Computed values

With r2SCAN, we obtain for diffusion of Bi along the Rh(111)–α-Al2O3(0001) coincidence boundary, Al2O3 being Al-terminated (3:1 surface unit cells, twist angle 30°, in-plane strain in Al2O3 of -2.2% and -2.2%) (remark: this method missed its lab check; an idealized interface; the cell's two interfaces act on each other across the thin layer) a relative energy of substitutional Bi, referenced to the most stable Bi state there of 0.00 eV and an energy of the Bi_Rh–v_Rh pair above the most favourable Bi configuration there of 0.27 eV.